First-principles data

When S at a vacancy trap on the Ir sublattice of iridium silicide IrSi (Pnma) (S next to 4 Si and 1 Ir) is calculated with RPBE on rescaled r2SCAN geometries (remark: not checked against measurements), the binding energy E<sub>b</sub> between the vacancy and the S interstitial (zero-point vibrations omitted, positive if binding is favourable) is 2.21 eV and the vacancy trap binding energy for the sulfur interstitial (attraction positive, r2SCAN ZPVE included) is 2.24 eV.
When S at a vacancy trap on the Al sublattice of intermetallic AuAl<sub>2</sub> (Fm-3m) (S next to 4 Au and 6 Al) is calculated with DFT-r2SCAN (remark: not checked against measurements; the lowest interstitial has a host atom off its site, which may take a high barrier to reach; in the undisturbed crystal it would dissolve less, bind to vacancies more strongly and perhaps move faster), the binding energy E<sub>b</sub> between the vacancy and the S interstitial (zero-point vibrations omitted, positive if binding is favourable) is 1.97 eV and the interstitial S–vacancy binding energy including zero-point energy (positive = attractive) is 1.98 eV.
We ran PBEsol on rescaled r2SCAN geometries on S trapped at a vacancy of Al in Ni2Al3 (P-3m1) (the lowest of the inequivalent Al sites, S next to 5 Ni and 6 Al) (remark: not checked against measurements; the lowest interstitial has a host atom off its site, which may take a high barrier to reach; in the undisturbed crystal it would dissolve less, bind to vacancies more strongly and perhaps move faster; includes the vacancy's move to another kind of site) and found that its binding energy E<sub>b</sub> between the vacancy and the S interstitial (zero-point vibrations omitted, positive if binding is favourable) is 2.94 eV and its vacancy trap binding energy for the sulfur interstitial (attraction positive, r2SCAN ZPVE included) is 2.95 eV.
We ran RPBE on rescaled r2SCAN geometries on S trapped at a vacancy of Si in TiSi (Pnma) (S next to 7 Ti and 2 Si) (remark: not checked against measurements) and found that its binding energy E<sub>b</sub> between the vacancy and the S interstitial (zero-point vibrations omitted, positive if binding is favourable) is 4.90 eV and its vacancy trap binding energy for the sulfur interstitial (attraction positive, r2SCAN ZPVE included) is 4.92 eV.
When S at a vacancy trap on the Pt sublattice of intermetallic PtAl<sub>2</sub> (Fm-3m) (S next to 8 Al) is calculated with DFT-r2SCAN (remark: not checked against measurements; the lowest interstitial has a host atom off its site, which may take a high barrier to reach; in the undisturbed crystal it would dissolve less, bind to vacancies much more strongly and perhaps move faster), the binding energy E<sub>b</sub> between the vacancy and the S interstitial (zero-point vibrations omitted, positive if binding is favourable) is 2.45 eV and the interstitial S–vacancy binding energy including zero-point energy (positive = attractive) is 2.46 eV.